1. Ag2 La1 Sr2 (P4/mbm): r2SCAN unscreened Drude plasma energy 2.55 eV, smallest eigenvalue of the unscreened plasma frequency tensor 2.36 eV, lowest volume plasmon energy Ep 4.22 eV, transparency window width above the plasmon energy 0.00 eV, negative of the ratio of the real to the imaginary part of the permittivity at 633 nm 0.44, solar absorptance of an opaque sample 39 %
2. Ta5Ru6Cu (Immm): r2SCAN unscreened Drude plasma energy 3.04 eV, smallest eigenvalue of the unscreened plasma frequency tensor 2.52 eV, lowest volume plasmon energy Ep 15.96 eV, solar absorptance of an opaque sample 43 %, daylight transmission at 10 nm thickness 16 %, hyperbolic bandwidth 0.00 eV
3. La4 O1 Zn2 (I4/mmm): r2SCAN unscreened Drude plasma energy 2.43 eV, lowest volume plasmon energy Ep 11.70 eV, negative of the ratio of the real to the imaginary part of the permittivity at 633 nm 0.01, solar absorptance of an opaque sample 42 %, daylight transmission at 10 nm thickness 23 %, hyperbolic bandwidth 0.00 eV
4. SrRhSn4 (Cmcm): r2SCAN unscreened Drude plasma energy 4.44 eV, smallest eigenvalue of the unscreened plasma frequency tensor 3.77 eV, lowest volume plasmon energy Ep 13.32 eV, negative of the ratio of the real to the imaginary part of the permittivity at 633 nm 0.48, solar absorptance of an opaque sample 33 %, daylight transmission at 10 nm thickness 23 %
5. Cu3 Ga8 Pt2 (Cmmm): r2SCAN unscreened Drude plasma energy 6.23 eV, smallest eigenvalue of the unscreened plasma frequency tensor 5.55 eV, lowest volume plasmon energy Ep 15.10 eV, negative of the ratio of the real to the imaginary part of the permittivity at 633 nm 0.39, solar absorptance of an opaque sample 29 %, daylight transmission at 10 nm thickness 19 %
6. La1 O1 P1 Ru1 (P4/nmm): r2SCAN unscreened Drude plasma energy 2.68 eV, smallest eigenvalue of the unscreened plasma frequency tensor 0.59 eV, lowest volume plasmon energy Ep 0.78 eV, interband absorption edge 0.77 eV, transparency window width above the plasmon energy 0.00 eV, solar absorptance of an opaque sample 62 %
7. La1 Mg6 Sn6 (Immm): r2SCAN unscreened Drude plasma energy 3.44 eV, smallest eigenvalue of the unscreened plasma frequency tensor 2.81 eV, lowest volume plasmon energy Ep 12.87 eV, negative of the ratio of the real to the imaginary part of the permittivity at 633 nm 0.15, solar absorptance of an opaque sample 35 %, daylight transmission at 10 nm thickness 16 %
8. Pb1 Pd2 Sr2 (C2/c): r2SCAN unscreened Drude plasma energy 2.71 eV, smallest eigenvalue of the unscreened plasma frequency tensor 2.41 eV, lowest volume plasmon energy Ep 10.65 eV, negative of the ratio of the real to the imaginary part of the permittivity at 633 nm 0.24, solar absorptance of an opaque sample 45 %, daylight transmission at 10 nm thickness 37 %
9. Sc5CuIn3 (P63/mcm): r2SCAN unscreened Drude plasma energy 2.22 eV, smallest eigenvalue of the unscreened plasma frequency tensor 1.64 eV, lowest volume plasmon energy Ep 13.48 eV, negative of the ratio of the real to the imaginary part of the permittivity at 633 nm 0.45, solar absorptance of an opaque sample 44 %, daylight transmission at 10 nm thickness 43 %
10. Ir3 Mn1 Np2 (R-3m): r2SCAN unscreened Drude plasma energy 3.56 eV, smallest eigenvalue of the unscreened plasma frequency tensor 3.43 eV, lowest volume plasmon energy Ep 14.51 eV, negative of the ratio of the real to the imaginary part of the permittivity at 633 nm 0.13, solar absorptance of an opaque sample 39 %, daylight transmission at 10 nm thickness 18 %
11. C1 Ru2 Y1 Zn2 (P4/mmm): r2SCAN unscreened Drude plasma energy 4.16 eV, smallest eigenvalue of the unscreened plasma frequency tensor 3.76 eV, lowest volume plasmon energy Ep 15.11 eV, solar absorptance of an opaque sample 46 %, daylight transmission at 10 nm thickness 26 %, hyperbolic bandwidth 0.00 eV
12. Sc4 Zr5 (I4/mmm): r2SCAN unscreened Drude plasma energy 2.96 eV, smallest eigenvalue of the unscreened plasma frequency tensor 2.72 eV, lowest volume plasmon energy Ep 7.14 eV, negative of the ratio of the real to the imaginary part of the permittivity at 633 nm 0.35, solar absorptance of an opaque sample 38 %, daylight transmission at 10 nm thickness 30 %